* amorphous-phase InGaZnO₄, Ga atom (with a share of the trapped electrons; neighbours O at 1.86, 1.87 and 1.99 Å; nearest metal Zn at 2.34 Å; 3.66 Å from the defect) at interstitial H (charge -1; as a hydroxyl; nearest metals Zn at 2.4 Å, Zn at 2.5 Å, Zn at 2.6 Å, In at 2.6 Å and Ga at 2.8 Å): r²SCAN (remark: such values missed their lab check; a learned potential made the glass; it may ionize in a larger cell; metals trap two of the electrons, and in HSE06 such forms are almost never as stable as charge +1) ⁷¹Ga quadrupole coupling constant (C_Q) 26.2 MHz, quadrupolar asymmetry 0.41